According to HSE06, MnAu<sub>6</sub>Ag<sub>2</sub> (C2/m) (remark: doubtful: it includes the strain energy of another functional's geometry) has a formation energy per atom of -0.16 eV atom⁻¹.
At the HSE06 level, Ir<sub>2</sub>BiSbSe<sub>2</sub> (P2<sub>1</sub>) shows a formation energy per atom of -0.55 eV atom⁻¹.
According to PET-OMAD-S (machine-learned potential), ScGeTe<sub>4</sub> (Cmc2<sub>1</sub>) (remark: doubtful: it includes the strain energy of another functional's geometry) has a formation energy per atom of -0.49 eV atom⁻¹.
At the HSE06 level, Ta<sub>4</sub>Nb<sub>3</sub>C<sub>7</sub> (R-3m) shows a formation energy per atom of -0.73 eV atom⁻¹.
At the AM05 level, Ag<sub>2</sub>InGa<sub>2</sub>Sn<sub>3</sub> (C222) (remark: doubtful: it includes the strain energy of another functional's geometry) shows a formation energy per atom of 0.06 eV atom⁻¹.
According to PBEsol, Pb4Cd3Te3Se4 (Cm) has a formation energy per atom of -0.40 eV atom⁻¹.
At the HSE06+D3(BJ) level, HfTaSnSe<sub>6</sub> (Cm) (remark: doubtful: it includes the strain energy of another functional's geometry) shows a formation energy per atom of -0.90 eV atom⁻¹.
According to vdW-DF2, Sc<sub>4</sub>AsSe<sub>3</sub> (I4/mmm) (remark: doubtful: it includes the strain energy of another functional's geometry) has a formation energy per atom of -1.48 eV atom⁻¹.
According to OFR2, Zr<sub>2</sub>TaTe<sub>6</sub> (C2/m) (remark: doubtful: it includes the strain energy of another functional's geometry) has a formation energy per atom of -0.76 eV atom⁻¹.
At the rev-vdW-DF2 level, HfCrS<sub>2</sub>Te<sub>2</sub> (P2/m) shows a formation energy per atom of -0.78 eV atom⁻¹.
At the LDA level, Ba2H3I (P-3m1) (remark: doubtful: it includes the strain energy of another functional's geometry) shows a formation energy per atom of -1.23 eV atom⁻¹.
At the r2SCAN level, BaEu<sub>3</sub>Ti<sub>4</sub>O<sub>10</sub> (I4/mmm) shows a formation energy per atom of -3.16 eV atom⁻¹.
According to PET-OMat-S (machine-learned potential), Ni<sub>3</sub>Sn (I4/mmm) has a formation energy per atom of -0.16 eV atom⁻¹. When Ni3Sn (MgCd3 type, P63/mmc) is measured, the formation enthalpy is -24.6 kcal/mol (298 K).
At the PET-MAD-S 1.6 (machine-learned potential) level, ordered Cs<sub>0.2</sub>Rb<sub>0.8</sub>F (C2/m) shows a formation energy per atom of -2.89 eV atom⁻¹.
According to HSE06, LaY<sub>5</sub>P<sub>2</sub>As<sub>4</sub> (C2/m) (remark: doubtful: it includes the strain energy of another functional's geometry) has a formation energy per atom of -1.82 eV atom⁻¹.
According to HSE06, Mg<sub>4</sub>Pd<sub>6</sub>SnPb (C2/m) has a formation energy per atom of -0.79 eV atom⁻¹.
According to HSE06, Rh<sub>2</sub>Pt<sub>4</sub>In<sub>3</sub>Sn<sub>5</sub> (Pm) has a formation energy per atom of -0.58 eV atom⁻¹.
According to r2SCAN, Ba4In4AsP3 (Pm) has a formation energy per atom of -0.97 eV atom⁻¹.
At the WC level, AuGaSe<sub>2</sub> (I-42m) (remark: doubtful: it includes the strain energy of another functional's geometry) shows a formation energy per atom of -0.24 eV atom⁻¹.
At the r2SCAN+rVV10 level, Ge<sub>2</sub>SbAsF<sub>10</sub> (P1) shows a formation energy per atom of -2.29 eV atom⁻¹.
At the PBEsol level, Zr4Zn2In5 (P2/m) shows a formation energy per atom of -0.35 eV atom⁻¹.
According to HSE06, Ru<sub>2</sub>AlP (Cmcm) (remark: doubtful: it includes the strain energy of another functional's geometry) has a formation energy per atom of -0.81 eV atom⁻¹.
At the HSE06 level, ordered AlP<sub>0.4</sub>As<sub>0.2</sub>Sb<sub>0.4</sub> (R3m) shows a formation energy per atom of -0.46 eV atom⁻¹.
At the LDA level, Zr<sub>5</sub>NbPt<sub>2</sub> (P-4m2) (remark: doubtful: it includes the strain energy of another functional's geometry) shows a formation energy per atom of -0.56 eV atom⁻¹.